Computed values

At the WC level, tetragonal CuCoAl<sub>2</sub> (space group P4/mmm, tetragonal) shows a volume of 12.1 Å³/atom.
According to DFT-LDA, trigonal PbCdTe<sub>2</sub> (space group P3m1, trigonal) (remark: doubtful: it includes the strain energy of another functional's geometry) has a formation energy of -0.16 eV/atom.
According to r²SCAN, Sc2Au2Ag3 (space group C2/m) has a mean distance from the Ag site to its first shell of neighbours of 2.909 Å.
At the GGA-PBEsol level, TaAu3 (space group Pm-3m) shows a volume of 17.3 Å³/atom.
At the N12 level, tetragonal LiIn<sub>3</sub>P<sub>2</sub>Te<sub>2</sub> (space group P-4m2, tetragonal) shows a calculated band gap of 0.85 eV.
According to HSE, triclinic CuAg<sub>3</sub>Zn<sub>2</sub>Si<sub>2</sub>S<sub>8</sub> (space group P1, triclinic) (uniaxial strain ε = -1% along [010]) has a calculated smallest direct gap of 2.574 eV.
According to PBEsol+D3(BJ), AuPSe2 (space group Pm) has a density of states within about 0.2 eV of the Fermi level of 0.137 states/eV per atom.
At the HSE12 level, MnFeZn4 (space group Immm) shows a density of states within about 0.2 eV of the Fermi level of 0.207 states/eV per atom, a spin polarisation near the Fermi level of -19.34 % and a largest spin moment on one atom of 4.323 μB.
According to GGA-PBEsol, rhombohedral PbSn<sub>4</sub>S<sub>5</sub> (space group R-3m, rhombohedral) (uniaxial strain ε = -1.2% along [0001]) has an energy relative to the unstrained cell of 0.594 meV/atom and a uniaxial stress, positive in tension of -0.625 GPa.
At the HSE12 level, V2GaC (space group P63/mmc) (+2% biaxial strain in the (0001) plane) shows a density of states within about 0.2 eV of the Fermi level of 0.397 states/eV per atom, an energy relative to the unstrained cell of 10.91 meV/atom and a mean in-plane stress, positive in tension of 6.747 GPa.
According to GGA-PBEsol, orthorhombic LaInOSe<sub>2</sub> (space group Aem2, orthorhombic) has a lattice constant a of 13.33 Å, a lattice constant b of 5.774 Å, a lattice constant c of 5.827 Å, a density of 6.335 g/cm³ and a mean distance to the nearest neighbour of 2.483 Å.
According to MACE-MPA-0 (machine-learned potential), Y4AgAuZn2 (space group Pmm2) has a volume of 23.5 Å³/atom.
According to r²SCAN, rhombohedral Mn<sub>2</sub>Fe<sub>2</sub>Co<sub>3</sub> (space group R3m, rhombohedral) has a magnetic moment of 2.68 μB/atom.
According to HSE, orthorhombic CuZn<sub>2</sub>AlTe<sub>4</sub> (space group Aem2, orthorhombic) has a density of 5.356 g/cm³, a mean distance to the nearest neighbour of 2.603 Å, a lattice constant a of 8.621 Å, a lattice constant b of 8.611 Å and a lattice constant c of 12.22 Å.
At the HSE level, tetragonal Y<sub>2</sub>AuPd<sub>3</sub> (space group P4mm, tetragonal) (uniaxial strain ε = +0.5% along [100]) (remark: doubtful) shows a density of states within about 0.2 eV of the Fermi level of 0.309 states/eV per atom.
According to HSE, tetragonal Cs<sub>5</sub>AuO<sub>2</sub>Te (space group P4/mmm, tetragonal) (uniaxial strain ε = -0.75% along [001]) has a mean transverse strain of 0.239 %.